Computed values

Calculations on C on O's site next to interstitial Cu in monoclinic HfO2 (P21/c) (charge 0, at a 4-fold site of O, C1 symmetry) with r²SCAN yield a C–Cu bond length at the defect of 1.859 angstrom and a net integrated spin magnetization of 1 Bohr magnetons.